Computed values

## wurtzite AlN [P6_3mc], defect pair of a vacancy on the nitrogen sublattice and a germanium substitutional on aluminum, charge -1, spin 1/2, about Cs symmetry, nucleus: Al with 4 N at 1.89 to 1.90 Å, 3.27 Å from the atom with the most spin, mean of 2 alike
r2SCAN on HSE06 geometries results
remark: this charge is never the stable one; the sign means little, as η is near 1
quadrupole coupling eQVzz/h of ²⁷Al: -1.86 MHz